Computed values

1. m-hafnium oxide, Ti-Lu pair (Ti_{Hf}–Lu_{Hf}), charge 0, spin 1/2, about C1 symmetry: HSE sum of Hf atomic spin populations -0.02 electrons, sum of Lu atomic spin populations 0.00 electrons, sum of O atomic spin populations 1.06 electrons, sum of Ti atomic spin populations -0.03 electrons
2. zircon-type hafnium silicate, P-La pair (P_{Si}–La_{Hf}), charge +1, spin 1/2, about C2v symmetry: DD-PBE0 on HSE06 geometries sum of Hf atomic spin populations -0.03 electrons, sum of La atomic spin populations 0.03 electrons, sum of O atomic spin populations 1.02 electrons, sum of P atomic spin populations 0.00 electrons, sum of Si atomic spin populations -0.02 electrons
3. α-quartz silica, Sn-Hf pair (Sn_{Si}–Hf_{Si}), charge +1, spin 1/2, about C1 symmetry: PBEsol on HSE06 geometries sum of Hf atomic spin populations -0.01 electrons, sum of O atomic spin populations 1.02 electrons, sum of Si atomic spin populations 0.00 electrons, sum of Sn atomic spin populations -0.01 electrons
4. HfZrO4 in Pc, Y on Hf's site, polar orthorhombic phase, Hf and Zr in alternate (001) planes, charge +1, spin 1, about C1 symmetry: HSE (remark: a lower, rearranged state exists; the defect's images may have set the spin's place) sum of Hf atomic spin populations -0.04 electrons, sum of O atomic spin populations 2.08 electrons, sum of Y atomic spin populations 0.00 electrons, sum of Zr atomic spin populations -0.04 electrons
5. A-lanthanum oxide, Hf-Hf pair (Hf_{La}–Hf_{La}), charge -1, spin 1/2, about C1 symmetry: r²SCAN on HSE06 geometries (remark: this charge is never the stable one; the cell is far too small for this state) sum of Hf atomic spin populations 0.01 electrons, sum of La atomic spin populations 0.56 electrons, sum of O atomic spin populations 0.43 electrons
6. cubic yttrium oxide in Ia-3, N-Hf pair (N_{O}–Hf_{Y}), charge +1, spin 1/2, on the Y site with 6 O at a mean 2.28 Å, about C1 symmetry: HSE sum of Hf atomic spin populations -0.02 electrons, sum of N atomic spin populations 0.85 electrons, sum of O atomic spin populations 0.13 electrons, sum of Y atomic spin populations 0.03 electrons